When InGaSeTe in Ima2 (biaxially strained by +1.5% in the (001) plane, cell otherwise fixed) is calculated with DFT-PBE, the average distance from each atom to its closest neighbor is 2.746 Å, the minimum first-shell distance around Te is 2.687 Å and the maximum distance from Te to its first-shell neighbors is 2.687 Å.

We ran DFT-PBE on an ultrathin sheet of NbWS4 and found that its WF is 5.90 eV.